DFT results

* BaSeCl in Immm, orthorhombic: SevenNet-0 (machine-learned potential) (remark: doubtful: the cell is unstable against strain in DFT) modulus of rigidity (Hill average) 7.88 GPa, Hill-averaged Young's modulus 21.39 GPa, ν$_H$ 0.357, v$_L$ (polycrystal) 2.967 km s⁻¹, transverse wave speed c$_T$ in a polycrystalline solid 1.401 km s⁻¹, Debye temperature derived from elastic moduli 143.9 K
* PdHf$_4$ in I4/mmm, tetragonal: PET-MAD-S 1.6 (machine-learned potential) modulus of rigidity (Hill average) 40.86 GPa, Hill-averaged Young's modulus 107.2 GPa, C$_{11}$ 160.4 GPa, C$_{12}$ 64.87 GPa, C$_{13}$ 82.41 GPa, C$_{33}$ 97.20 GPa
* Ga$_5$N$_4$P in R3m, rhombohedral: PET-MAD-S 1.6 (machine-learned potential) modulus of rigidity (Hill average) 79.89 GPa, Hill-averaged Young's modulus 204.2 GPa, C$_{11}$ 265.3 GPa, C$_{12}$ 97.09 GPa, C$_{13}$ 81.59 GPa, C$_{33}$ 331.5 GPa
* Ca2Pd3Au in R-3m: PET-OMat-S (machine-learned potential) modulus of rigidity (Hill average) 38.11 GPa, Hill-averaged Young's modulus 100.2 GPa, C$_{11}$ 142.1 GPa, C$_{12}$ 60.66 GPa, C$_{13}$ 60.43 GPa, C$_{33}$ 163.0 GPa
* AlAuTi in Immm, orthorhombic: PET-OMAD-S (machine-learned potential) modulus of rigidity (Hill average) 55.92 GPa, Hill-averaged Young's modulus 146.8 GPa, ν$_H$ 0.313, v$_L$ (polycrystal) 4.656 km s⁻¹, transverse wave speed c$_T$ in a polycrystalline solid 2.430 km s⁻¹, Debye temperature derived from elastic moduli 322.0 K
* Ru$_3$Ti in P6$_3$/mmc, hexagonal: MACE-MPA-0 (machine-learned potential) modulus of rigidity (Hill average) 65.52 GPa, Hill-averaged Young's modulus 180.4 GPa, C$_{11}$ 327.6 GPa, C$_{12}$ 209.5 GPa, C$_{13}$ 183.1 GPa, C$_{33}$ 390.2 GPa
* AlLiI$_4$ in I-4, tetragonal: PET-OMat-S (machine-learned potential) modulus of rigidity (Hill average) 2.48 GPa, Hill-averaged Young's modulus 6.08 GPa, C$_{11}$ 5.65 GPa, C$_{12}$ 1.08 GPa, C$_{13}$ 3.84 GPa, C$_{33}$ 8.07 GPa
* Ni$_4$TiSc in F-43m, cubic: PET-OMat-S (machine-learned potential) modulus of rigidity (Hill average) 68.16 GPa, Hill-averaged Young's modulus 179.1 GPa, C$_{11}$ 231.3 GPa, C$_{12}$ 124.5 GPa, C$_{44}$ 80.24 GPa, ν$_H$ 0.314
* ZnMgO$_2$ in P-4m2, tetragonal: PBEsol modulus of rigidity (Hill average) 42.36 GPa, Hill-averaged Young's modulus 114.9 GPa, C$_{11}$ 214.4 GPa, C$_{12}$ 71.44 GPa, C$_{13}$ 119.4 GPa
* SnSiGe$_4$N$_8$ in Pm, monoclinic: PET-OMAD-S+D3(BJ) (machine-learned potential) modulus of rigidity (Hill average) 70.97 GPa, Hill-averaged Young's modulus 182.7 GPa, largest normal-mode wavenumber at the simulation cell's Brillouin-zone center 944.0 cm^-1, energy of mixing ΔE$_{mix}$ (reference states: SnSi$_5$N$_8$ and SnGe$_5$N$_8$, both in space group Pm) 14.46 meV/atom, ν$_H$ 0.287, empirical-model Hv 10.72 GPa
* Si$_3$Ge$_2$Sn in Imm2, orthorhombic: PET-OMat-S (machine-learned potential) modulus of rigidity (Hill average) 42.66 GPa, Hill-averaged Young's modulus 104.7 GPa, ν$_H$ 0.227, empirical-model Hv 6.441 GPa, v$_L$ (polycrystal) 5.464 km s⁻¹, transverse wave speed c$_T$ in a polycrystalline solid 3.248 km s⁻¹
* In$_3$AlSr$_2$ in Cm, monoclinic: MACE-MPA-0 (machine-learned potential) modulus of rigidity (Hill average) 21.22 GPa, Hill-averaged Young's modulus 53.04 GPa, ν$_H$ 0.250, v$_L$ (polycrystal) 3.482 km s⁻¹, transverse wave speed c$_T$ in a polycrystalline solid 2.011 km s⁻¹, Debye temperature derived from elastic moduli 216.8 K
* In$_2$Ni$_9$Sb in P-3m1, trigonal: PET-OMat-S (machine-learned potential) modulus of rigidity (Hill average) 67.35 GPa, Hill-averaged Young's modulus 177.4 GPa, largest normal-mode wavenumber at the simulation cell's Brillouin-zone center 253.8 cm^-1, energy of mixing ΔE$_{mix}$ (reference states: Ni$_3$In and Ni$_3$Sb, both in space group Pm-3m) -17.22 meV/atom, ν$_H$ 0.317, v$_L$ (polycrystal) 5.168 km s⁻¹
* K$_6$Fr$_2$Te$_3$Se in Fmm2, orthorhombic: PET-MAD-S 1.6 (machine-learned potential) modulus of rigidity (Hill average) 5.62 GPa, Hill-averaged Young's modulus 14.78 GPa, ν$_H$ 0.315, v$_L$ (polycrystal) 2.505 km s⁻¹, transverse wave speed c$_T$ in a polycrystalline solid 1.301 km s⁻¹, Debye temperature derived from elastic moduli 119.6 K
* Nb4MoC2N3 in P-6m2: MACE-MPA-0 (machine-learned potential) modulus of rigidity (Hill average) 141.3 GPa, Hill-averaged Young's modulus 378.2 GPa, C$_{11}$ 608.8 GPa, C$_{12}$ 271.9 GPa, C$_{13}$ 262.1 GPa, C$_{33}$ 691.5 GPa
* PtAl5 in I4/mcm: PET-MAD-S 1.6 (machine-learned potential) modulus of rigidity (Hill average) 61.22 GPa, Hill-averaged Young's modulus 156.3 GPa, C$_{11}$ 206.5 GPa, C$_{12}$ 61.59 GPa, C$_{13}$ 70.81 GPa, C$_{33}$ 232.8 GPa
* NbMo7 in I4/mmm: PET-OMat-S (machine-learned potential) modulus of rigidity (Hill average) 102.5 GPa, Hill-averaged Young's modulus 269.1 GPa, C$_{11}$ 368.7 GPa, C$_{12}$ 199.6 GPa, C$_{13}$ 147.6 GPa, C$_{33}$ 418.8 GPa
* Zn$_2$HgMgTe$_2$Se$_2$ in C2, monoclinic: SevenNet-0 (machine-learned potential) modulus of rigidity (Hill average) 14.34 GPa, Hill-averaged Young's modulus 38.75 GPa, largest normal-mode wavenumber at the simulation cell's Brillouin-zone center 258.9 cm^-1, energy of mixing ΔE$_{mix}$ (reference states: MgHgZn$_2$Se$_4$ and MgHgZn$_2$Te$_4$, both in space group I-42m) 9.941 meV/atom, ν$_H$ 0.351, v$_L$ (polycrystal) 3.382 km s⁻¹
* Au$_2$Sr$_2$AsPO$_8$ in Amm2, orthorhombic: MACE-MPA-0 (machine-learned potential) modulus of rigidity (Hill average) 30.43 GPa, Hill-averaged Young's modulus 81.78 GPa, ν$_H$ 0.344, v$_L$ (polycrystal) 4.527 km s⁻¹, transverse wave speed c$_T$ in a polycrystalline solid 2.210 km s⁻¹, Debye temperature derived from elastic moduli 297.8 K
* CsLiZnSe2 in I-4m2: MACE-MPA-0+D3(BJ) (machine-learned potential) modulus of rigidity (Hill average) 18.76 GPa, Hill-averaged Young's modulus 46.06 GPa, C$_{11}$ 60.67 GPa, C$_{12}$ 11.29 GPa, C$_{13}$ 17.68 GPa, C$_{33}$ 41.17 GPa
* RhMgKCl$_6$ in P312, trigonal: PET-OMAD-S (machine-learned potential) modulus of rigidity (Hill average) 9.29 GPa, Hill-averaged Young's modulus 24.37 GPa, C$_{11}$ 43.96 GPa, C$_{12}$ 18.72 GPa, C$_{13}$ 13.66 GPa, C$_{33}$ 24.69 GPa
* In$_4$PAs$_3$ in P3m1, trigonal: PBEsol modulus of rigidity (Hill average) 26.76 GPa, Hill-averaged Young's modulus 69.54 GPa, C$_{11}$ 96.31 GPa, C$_{12}$ 43.42 GPa, C$_{13}$ 31.94 GPa, C$_{33}$ 112.8 GPa
* Al$_4$InN$_3$As$_2$ in I-4m2, tetragonal: PET-OMAD-S (machine-learned potential) modulus of rigidity (Hill average) 53.33 GPa, Hill-averaged Young's modulus 139.6 GPa, C$_{11}$ 183.7 GPa, C$_{12}$ 89.25 GPa, C$_{13}$ 102.2 GPa, C$_{33}$ 145.3 GPa
* Sr2Si3Al in P-6m2: MACE-MPA-0 (machine-learned potential) modulus of rigidity (Hill average) 29.54 GPa, Hill-averaged Young's modulus 74.88 GPa, C$_{11}$ 99.04 GPa, C$_{12}$ 51.53 GPa, C$_{13}$ 26.11 GPa, C$_{33}$ 84.42 GPa
* CdAu$_2$SiTe$_4$ in I-42m, tetragonal: N12 modulus of rigidity (Hill average) 17.36 GPa, Hill-averaged Young's modulus 46.74 GPa, C$_{11}$ 65.34 GPa, C$_{12}$ 43.19 GPa, C$_{13}$ 43.97 GPa, C$_{33}$ 62.64 GPa
* SnGeTiO6 in P312: SOGGA11 modulus of rigidity (Hill average) 97.07 GPa, Hill-averaged Young's modulus 247.1 GPa, C$_{11}$ 340.1 GPa, C$_{12}$ 132.2 GPa, C$_{13}$ 111.5 GPa
* Sn$_2$MgCaO$_6$ in R3, rhombohedral: MACE-MPA-0 (machine-learned potential) modulus of rigidity (Hill average) 63.01 GPa, Hill-averaged Young's modulus 162.6 GPa, largest normal-mode wavenumber at the simulation cell's Brillouin-zone center 609.0 cm^-1, energy of mixing ΔE$_{mix}$ (reference states: CaSnO$_3$ and MgSnO$_3$, both in space group R-3) 15.09 meV/atom, ν$_H$ 0.290, v$_L$ (polycrystal) 6.394 km s⁻¹
* AlVO4 in Cmcm: PET-OMAD-S (machine-learned potential) modulus of rigidity (Hill average) 86.82 GPa, Hill-averaged Young's modulus 206.3 GPa, ν$_H$ 0.188, v$_L$ (polycrystal) 7.878 km s⁻¹, transverse wave speed c$_T$ in a polycrystalline solid 4.881 km s⁻¹, Debye temperature derived from elastic moduli 725.4 K
* Al$_5$InP$_6$ in C222, orthorhombic: PET-OMat-S+D3(BJ) (machine-learned potential) modulus of rigidity (Hill average) 44.00 GPa, Hill-averaged Young's modulus 112.3 GPa, ν$_H$ 0.276, empirical-model Hv 6.644 GPa, v$_L$ (polycrystal) 7.040 km s⁻¹, transverse wave speed c$_T$ in a polycrystalline solid 3.917 km s⁻¹
* GaIn$_2$K$_3$O$_6$ in C2/m, monoclinic: SevenNet-l3i5 (machine-learned potential) modulus of rigidity (Hill average) 43.38 GPa, Hill-averaged Young's modulus 111.4 GPa, ν$_H$ 0.284, v$_L$ (polycrystal) 5.382 km s⁻¹, transverse wave speed c$_T$ in a polycrystalline solid 2.957 km s⁻¹, Debye temperature derived from elastic moduli 404.3 K
* Ru$_2$V in Immm, orthorhombic: MACE-MPA-0 (machine-learned potential) modulus of rigidity (Hill average) 82.42 GPa, Hill-averaged Young's modulus 224.0 GPa, ν$_H$ 0.359, v$_L$ (polycrystal) 6.073 km s⁻¹, transverse wave speed c$_T$ in a polycrystalline solid 2.848 km s⁻¹, Debye temperature derived from elastic moduli 398.1 K
* LaGe2TaO8 in I-4m2: PBEsol modulus of rigidity (Hill average) 65.47 GPa, Hill-averaged Young's modulus 175.2 GPa, C$_{11}$ 319.2 GPa, C$_{12}$ 58.99 GPa, C$_{13}$ 123.0 GPa